Computed values

formula, theory, Fermi energy εF at a temperature of 300 K [eV], thermal ionisation energy of the acceptor [eV], solid solubility as log10(atoms/cm³), supersaturation (μ − μ_sat) [eV]
"ZnO with Li impurities at 10^18.3 cm⁻³, grown at 700 °C under conditions corresponding to 1 on a scale from anion-poor (0) to anion-rich (1)", VASP (PBEsol), 0.164, 0.234, 20.78, -0.855